Computed values

formula  space group  case  functional  remark  mean distance from the As site to its first shell of neighbours [Å]
As2Se3S  Cm  in the Sb2Se3S lattice  HSE06+D3  doubtful: the result may have an error that comes from the set-up or the analysis  2.586
BaAs3  P21/c  -  r²SCAN  -  2.442
Hf2Ta3As4  Cm  -  r²SCAN  -  2.898
As6S2Te7  C2/m  -  r2SCAN+D3(BJ)  -  2.818